Computed values

monoclinic Sc4SbSe2S (space group #10) was studied in r2SCAN, where its mean Sc Bader volume equals 11.6 Å^3, its mean Sb Bader volume equals 34.9 Å^3, its mean Se Bader volume equals 30.1 Å^3 and its mean S Bader volume equals 26.6 Å^3.

Within r2SCAN+U, triclinic Ni2MnSbO6 (space group #1) is found to have a mean Ni Bader volume of 8.9 Å^3, a mean Mn Bader volume of 8.1 Å^3, a mean Sb Bader volume of 9.1 Å^3 and a mean O Bader volume of 11.7 Å^3.

tetragonal Mn3Ni4Ga (space group #139) was studied in r2SCAN, where its K0 equals 156 GPa.

tetragonal ScPd6Sn (space group #123) was studied in r2SCAN, where its 400–700 nm absorption cross section per volume of a sphere in water in the small-particle limit equals 12 μm²/μm³ and its 700–1350 nm absorption cross section per volume of a sphere in water in the small-particle limit equals 3.2 μm²/μm³.

tetragonal CsK2CdI5 (space group #140) was studied in HSE06, where its calculated Eg^dir equals 3.68 eV, its calculated band gap including spin-orbit coupling equals 3.36 eV and its calculated direct band gap with SOC equals 3.44 eV.

Within r2SCAN, tetragonal HfZnGa6 (space group #123) is found to have a DOS at EF with SOC of 0.37 per eV per atom.

Within r2SCAN+U, triclinic V6O7F5 (space group #1) is found to have a hole effective mass at 6 degrees from the crystallographic a direction of 4.3 m_e, a hole mass 6° off the c-axis of 5.5 m_e and a hole effective mass at 6° from the normal to the ac plane of 8.9 m_e.

Within r2SCAN, tetragonal U2FeAl20 (space group #121) is found to have a U 6d partial density of states at the Fermi level per eV per U atom of 0.41, a U 5f partial density of states at the Fermi level per eV per U atom of 1.60, a Fe 3d partial density of states at the Fermi level per eV per Fe atom of 0.77 and an Al 3p partial density of states at the Fermi level per eV per Al atom of 0.20.